Simulation summary

GFN1-xTB (tight binding) gives the Vac_Ge^{0} defect (site 1 of 2) in 4H-Ge in P63/mmc, #194 (32-atom supercell, elemental reference states) a formation enthalpy of 0.79 eV.